First-principles data

crystal; symmetry; system; functional; remark; result
2H-aluminium nitride; -; Ge–O complex (Ge_Al–O_N), charge -2, atom: O with 3 Al at 1.78 to 1.80 Å, part of the defect; PBEsol ΔSCF on r2SCAN geometries; such values missed their lab check; core-level O 1s binding-energy shift (relative to O on N's site at charge +1) -2.96 eV
I(ads) on Ru(0001) precovered with acac (C5H7O2) at 2.5 ligands/nm²; -; 1.59 nm² cell, acac: acetylacetonate; r2SCAN+rVV10//rev-vdW-DF2; the same calculation in rev-vdW-DF2 missed its lab check on clean surfaces; adsorption energy (negative if bound) -3.58 eV
2-atom Fe cluster on bare CoSi2(111), ending in a Si-Co-Si trilayer; -; lowest total energy among the structures sampled, no cluster-surface reaction; r2SCAN+rVV10; this method missed its lab check; "binding energy per atom against isolated adatoms (positive if bound) -0.87 eV; energy to detach one atom as an isolated adatom -1.73 eV; energy per atom relative to the bulk metal 0.20 eV; binding energy per atom against free atoms (positive if bound) 4.69 eV"
indium gallium zinc oxide (InGaZnO4); P2/m, #10; Li–F complex (Li_Zn–F_i), Ga/Zn row ordering, -1 charge state, spin-1/2, near-C1 symmetry; DD-PBE0 on HSE06 geometries; -; "net spin on all the F atoms 0.06 electrons; net spin on all the Ga atoms -0.01 electrons; net spin on all the In atoms 0.00 electrons; net spin on all the Li atoms 0.00 electrons; net spin on all the O atoms 0.95 electrons; net spin on all the Zn atoms 0.01 electrons"
gas-phase dissociative ionization e⁻ + TeH(NHtBu) → TeH⁺ + NHtBu + 2 e⁻; -; -; B2GP-PLYP-D3(BJ)//ωB97X-D3(BJ); not checked against measurements; thermochemical threshold energy at 0 K 10.93 eV
GaAs(001)-c(4×4)α, otherwise clean; -; "reaction PH3(g) + Cl* → PH2* + HCl(g) (exchange with a surface group; the molecule's H atom bonds to the surface group's Cl atom, and the rest of the molecule stays on the surface) at a surface Ga atom, neighbouring As bonded to H, the block's central dimer, 1.28 nm² in-plane cell"; RPBE//r2SCAN+rVV10; not checked against measurements; "adsorption energy before reaction (negative if bound) -0.29 eV; reaction energy (from the separated reactants to the separated products) 0.63 eV; reaction energy (from the separated reactants to the adsorbed products, before desorption) 1.18 eV"
hydroxylated α-Al2O3(0001) termination with 15.3 μ-OH/nm²; -; "Si atom (in a molecule with no bond to the surface; bonded to 3 O and C) of intact adsorbed (3-aminopropyl)triethoxysilane, coverage = 0.73/nm2"; r2SCAN+rVV10; -; "bond length Si-O 1.64 Å; bond length Si-C 1.85 Å; height above the adsorbate-free surface's top heavy atom 3.4 Å"
one Rh adatom at the triangular-microfaceted B step of the Pd(111) surface; -; -; transition-state theory on r2SCAN+rVV10 with PBEsol's prefactor; "this method missed its lab check on barriers; the adatom is metastable, as it's lower once it enters or rearranges the surface; the slab's magnetism may be an artefact"; "rate per path of descending the step by a hop (25 °C) 2.0 s⁻¹; rate per path of descending the step by a hop (100 °C) 520 s⁻¹; rate per path of descending the step by a hop (250 °C) 300000 s⁻¹; rate per path of descending the step by a hop (400 °C) 9.9e+06 s⁻¹"
Mn/Cu(110) (single adatom, 1.5% biaxial tensile strain); -; -; RPBE; the same calculation in r2SCAN+rVV10 missed its lab check on metal adatoms; adsorption energy from the free atom (negative if bound) -2.480 eV
hydroxylated monoclinic HfO2(-111), with 2.3 terminal OH and 2.3 bridging OH per nm²; -; "band of the Hf-O stretch of OH bonded to two Hf (mixed with the antisymmetric Hf-O stretch of O bonded to four Hf; antisymmetric Hf-O stretch of O bonded to C and two Hf; one mode per cell) at the reacting site after the step O-H* + Hf(OMe)4 → O-Hf(OMe)3* + MeOH, 1.3 nm² cell"; DFT-PBEsol; "such values missed their lab check in r2SCAN+rVV10; the product may have lower forms; less sure, as it couples to atoms that were held"; harmonic wavenumber 496 cm-1
gaseous Sn(dmamp); -; name: (1-dimethylamino-2-methyl-2-propoxo)tin; G0W0@ωB97X-D3(BJ)//ωB97X-D3(BJ); not checked against measurements; "binding energy of occupied level 13 (counted from the highest, with levels of like energy grouped) 13.4 eV; binding energy of occupied level 14 (counted from the highest, with levels of like energy grouped) 13.8 eV; binding energy of occupied level 15 (counted from the highest, with levels of like energy grouped) 14.3 eV; binding energy of occupied level 16 (counted from the highest, with levels of like energy grouped) 14.7 eV; binding energy of occupied level 17 (counted from the highest, with levels of like energy grouped) 15.2 eV; binding energy of occupied level 18 (counted from the highest, with levels of like energy grouped) 16.7 eV"
SnF4 surface with (001) orientation; -; reaction Sn* + 4 F* + 4 Zn(C2H5)2(g) → Sn vacancy + Sn(C2H5)4(g) + 4 ZnF(C2H5)(g) at a top Sn atom (originally bonded to 6 F), surface unit cell of 1.65 nm²; rev-vdW-DF2//r2SCAN+rVV10; r2SCAN+rVV10 missed its lab check on which materials etch; overall reaction energy per atom removed 1.35 eV
(101) surface of α-cristobalite SiO2 with 4.9 Q³ silanols per nm²; -; "reaction O-WCl5* + H2O → O-WCl4(OH)* + HCl (co-reactant's ligand exchange; following O-H* + WCl6 → O-WCl5* + HCl; the grafted W is bonded to one O of the surface), 1.63 nm² surface cell"; HSE06-D3(BJ)//r2SCAN+rVV10; -; "calculated gap of the thin slab with its surface states (before the step) 3.15 eV; highest occupied level of the slab (before the step, relative to vacuum) -8.95 eV; lowest unoccupied level of the slab (before the step, relative to vacuum) -5.79 eV; calculated gap of the thin slab with its surface states (after the step, with any gaseous product gone) 3.43 eV; highest occupied level of the slab (after the step, with any gaseous product gone, relative to vacuum) -8.52 eV; lowest unoccupied level of the slab (after the step, with any gaseous product gone, relative to vacuum) -5.09 eV"
SiO2/4H-SiC(1-100) interface; -; "Si atom (bonded to 2 O at 1.64 to 1.66 Å, 1 C at 1.97 Å and 1 Si at 2.48 Å; 1.4 Å from the defect's centre; 1.6 Å into the amorphous SiO2 from the interface) at an O vacancy (charge 0; 2.6 Å into the amorphous SiO2 from the interface) in a stack"; PBEsol ΔSCF on HSE06 geometries; "atoms' shifts narrowly missed their lab check; one small model of the interface; the frozen core made Si's shifts 12% too large in test molecules"; "core-level Si 2p binding-energy shift (relative to the same atom without the defect) -0.43 eV; initial-state part of the Si 2p shift (relative to the same atom without the defect) 0.01 eV; final-state (screening) part of the Si 2p shift (relative to the same atom without the defect) -0.44 eV"
amorphous mixed oxide of indium, gallium and zinc in the atomic proportions 2:1:3; -; "O atom (bonded to 3 In and 1 Zn; 2.75 Å from the defect) at interstitial H (charge -1; as H on metal; nearest metals In at 1.9 Å, In at 2.0 Å, In at 3.0 Å, Zn at 3.5 Å and Zn at 3.6 Å)"; DFT-r2SCAN; "not checked against measurements; a learned potential made the glass; usually not the lowest form at this charge; includes a lasting rearrangement of the glass; without the cell's charged background, about 0.2 eV higher per unit of positive charge; with the core hole its sign may differ"; "initial-state O 1s binding-energy shift (relative to its element's mean in the defect-free film) 0.04 eV; initial-state O 1s binding-energy shift (relative to the same atom without the defect) 0.09 eV"
gaseous Nb(OEt)4; -; name: tetraethoxoniobium; G0W0@ωB97X-D3(BJ)//ωB97X-D3(BJ); not checked against measurements; "binding energy of occupied level 7 (counted from the highest, with levels of like energy grouped) 11.1 eV; binding energy of occupied level 8 (counted from the highest, with levels of like energy grouped) 11.4 eV; binding energy of occupied level 9 (counted from the highest, with levels of like energy grouped) 13.2 eV; binding energy of occupied level 10 (counted from the highest, with levels of like energy grouped) 13.4 eV; binding energy of occupied level 11 (counted from the highest, with levels of like energy grouped) 13.6 eV; binding energy of occupied level 12 (counted from the highest, with levels of like energy grouped) 14.2 eV"
oxygen vacancy in amorphous In–Ga–Mg–O (In:Ga:Mg = 1:1:1); -; -; HSE06 (relaxed in HSE06); "a learned potential made the glass; not checked against measurements; the RPA puts such levels lower in energy; at some sites another trap is over 1 eV lower"; "standard deviation over sites of the transition level (+2/0) 0.32 eV; standard deviation over sites of the transition level (+2/0, after any downhill hop at each charge) 0.26 eV; standard deviation over sites of the transition level (+2/0, with both charges kept at one site) 0.38 eV"
vanadium(IV) carbide (VC); Fm-3m, #225; one F atom captured by the C monovacancy, F adjacent to 6 V and 12 C; r2SCAN+rVV10 on rescaled r2SCAN geometries; "not checked against measurements; run without spin, though r2SCAN would give the crystal moments"; "binding energy of interstitial F to the vacancy (positive if they attract, without zero-point energy) 2.82 eV; binding energy of interstitial F to the vacancy (positive if they attract, with zero-point energy from r2SCAN) 2.83 eV"
Ba4Zr3O10 in the Ruddlesden-Popper structure; -; biaxially strained (001) film (0%), Cmce phase, ideal Ruddlesden-Popper axes with a ≤ b; DFT-PBEsol; "the same calculation in PBEsol on the r2SCAN+rVV10 structure missed its lab check; its symmetry isn't settled"; "optical permittivity along a 4.75; optical permittivity along b 4.75; optical permittivity along c 4.77"
interstitial hydrogen in amorphous indium tin oxide (In:Sn = 5:1); -; avg. over sites; DFT-HSE06; "a learned potential made the glass; not checked against measurements"; lowest single-hop barrier (charge +1, the proton moves to another O) 0.64 eV
cubic Sc2O3; Ia-3; Na on Sc's site, on the 8a site with 6 O neighbours at a mean 2.12 Å, with the pure elements as reservoirs; rev-vdW-DF2 with HSE06 band edges; not checked against measurements; "formation energy with Fermi level in mid gap 5.64 eV; most stable charge with Fermi level in mid gap -2 e"
Ta2C; P-3m1; dissolved Cr, rich limits set by the pure elements or spontaneous vacancies, ignoring other compounds; optB86b-vdW on r2SCAN geometries; not checked against measurements; "equilibrium activation energy of diffusion as an interstitial, from its most stable site (Ta-rich) 6.27 eV; equilibrium activation energy of diffusion as an interstitial, from its most stable site (C-rich) 7.26 eV"
aqueous cleavage of the B-O bond of B(OH)F-OSi(OH)3 (a cluster model of borosilicate glass) by HO2⁻ (keeping its O-O bond); -; 3 additional explicit water molecules, 1 M etchant, associative pathway, not the lowest path found; ωB97M-V/SMD//B3LYP-D4; this method missed its lab check; Gibbs energy barrier at 25 °C (largest rise from the reactants or any minimum reached first) 83.1 kJ/mol
SnSSe/ZrS2 heterobilayer (top/bottom) in AbC/BaC stacking, upper layer S-Sn-Se bottom to top; -; stacking sequence read from the bottom up, capital letters denote anions, lattice-matched by strain; r2SCAN+rVV10; not checked against measurements; "valence band maximum relative to the vacuum above (at Γ) -6.272 eV; share of the valence band maximum on layer 1 from the bottom 0.00 %; share of the valence band maximum on layer 2 from the bottom 100 %; conduction band minimum relative to the vacuum above (at M) -5.103 eV; share of the conduction band minimum on layer 1 from the bottom 44 %; share of the conduction band minimum on layer 2 from the bottom 56 %"